* wolframite-type ScTaO4 in P2/c, interstitial Li: r2SCAN meta-GGA (remark: may include the filling of a band) binding energy (BE) of one additional Li atom -0.36 eV, insertion voltage for a single Li atom -0.36 V
* Mg-Cu-Al compound MgCu6Al6 in Immm, interstitial lithium: r2SCAN meta-GGA binding energy (BE) of one additional Li atom -1.69 eV, insertion voltage for a single Li atom -1.69 V, volume change on inserting one Li atom 14.4 Å3, difference in total cell magnetic moment (with minus without one interstitial Li atom) 0.00 Bohr magnetons